MgHfB4 (Pmmm), Li substituting for Mg, 1 in 4; PET-OMat-S (machine-learned potential); ΔE_sub 0.27 eV
Ga₂AlAs₃ (P6₃mc), In dopant on a Ga site (In_{Ga}) (site 2 of 2), substituted fraction x = 1/12; optB88-vdW (remark: doubtful: it includes the strain energy of another functional's geometry); ΔE_sub 0.36 eV
B20 NiSi, Ir dopant on a Ni site (Ir_{Ni}), substituted fraction x = 1/16; DFT (PBEsol); ΔE_sub -0.30 eV
RhPt₂ (P-3m1), Au dopant on a Rh site (Au_{Rh}), biaxial ε_∥ = +1.5% in (0001) ({111} in cubic indices), 1/9 substitution; SevenNet-l3i5 (machine-learned potential); ΔE_sub 0.28 eV
MoNbS₂Se₂ (P-6m2), Bi dopant on a Se site (Bi_{Se}), substituted fraction x = 1/8; PBE+D3(BJ); ΔE_sub 1.11 eV
ZnN₂H₄Se (P2₁), In dopant on a Zn site (In_{Zn}), substituted fraction x = 1/4; WC (remark: doubtful: it includes the strain energy of another functional's geometry); ΔE_sub 1.45 eV
HfSiTe, Se substituting for Te in a sheet, under +0.5% of biaxial strain in its plane, 1 in 8; DFT (PBEsol) (remark: doubtful); ΔE_sub -0.81 eV
Bi₂Ti₄O₁₁ (C2/m), Si dopant on a Bi site (Si_{Bi}), substituted fraction x = 1/4; PET-OMat-S (machine-learned potential); ΔE_sub -0.69 eV
KCd13 (Fm-3c), Mg substituting for Cd (12-fold site), 1 in 26; DFT (PBE) (remark: doubtful: it includes the strain energy of another functional's geometry); ΔE_sub -0.29 eV
HfSn₃S₈ (Cm), Bi dopant on a Sn site (Bi_{Sn}) (site 3 of 3), substituted fraction x = 1/6; r2SCAN+D3(BJ)-ATM (remark: doubtful: it includes the strain energy of another functional's geometry); ΔE_sub 1.49 eV
Ga₆AsSb₅ (Pmm2), In dopant on a Ga site (In_{Ga}) (site 1 of 4), substituted fraction x = 1/12; PET-OMat-S (machine-learned potential); ΔE_sub 0.19 eV
Si2CGe (P3m1), Bi substituting for Ge, 1 in 9; DFT (PBEsol); ΔE_sub 2.51 eV
NbP (I4₁md), Si dopant on a P site (Si_{P}), substituted fraction x = 1/18; DFT (PBEsol); ΔE_sub 1.57 eV
Pt₂S₂SeTe (Pm), I dopant on a Te site (I_{Te}), substituted fraction x = 1/4; r2SCAN+rVV10 (remark: doubtful: it includes the strain energy of another functional's geometry); ΔE_sub 0.49 eV
Nb₄Co₄Sn₃Pb (P-43m), As dopant on a Sn site (As_{Sn}), substituted fraction x = 1/6; DFT (PBEsol); ΔE_sub 0.01 eV
P-AuBr, Pb dopant on an Au site (Pb_{Au}), -1.6% (001) epitaxial strain, dopant fraction 1/16; DFT-LDA (remark: doubtful: it includes the strain energy of another functional's geometry); ΔE_sub -0.22 eV
SnSi₃ (R3m), Sb dopant on a Si site (Sb_{Si}) (next to 3 Si and 1 Sn), substituted fraction x = 1/21; PET-OMat-S (machine-learned potential); ΔE_sub 0.37 eV
GaAlO₃ (Cm), Cl dopant on an O site (Cl_{O}) (next to 1 Al and 2 Ga), substituted fraction x = 1/18; PBE+D3(BJ) (remark: doubtful: it includes the strain energy of another functional's geometry); ΔE_sub 5.26 eV
In₃GaSe₄ (P3m1), Br dopant on a Se site (Br_{Se}) (site 1 of 4), substituted fraction x = 1/16; PBE+D3(BJ) (remark: doubtful); ΔE_sub 0.30 eV
VSe₂ (P-3m1), Sb dopant on a Se site (Sb_{Se}), +1.5% (0001) epitaxial strain, dopant fraction 1/16; SevenNet-l3i5 (machine-learned potential) (remark: doubtful: it includes the strain energy of another functional's geometry); ΔE_sub 1.23 eV
Ti₆CN₅ (P-1), B dopant on a N site (B_{N}) (site 1 of 3), substituted fraction x = 1/10; DFT-LDA (remark: doubtful: it includes the strain energy of another functional's geometry); ΔE_sub 3.81 eV
ThRh₂Si₂ (I4/mmm), Ga dopant on a Si site (Ga_{Si}), substituted fraction x = 1/10; r2SCAN+rVV10; ΔE_sub 0.60 eV
Hf2Mn (Fd-3m), Mg substituting for Mn, 1 in 8; SevenNet-l3i5 (machine-learned potential); ΔE_sub 1.26 eV
ScIn₄GaN₆ (P3m1), Sn dopant on an In site (Sn_{In}) (site 2 of 4), substituted fraction x = 1/12; DFT-LDA; ΔE_sub 0.27 eV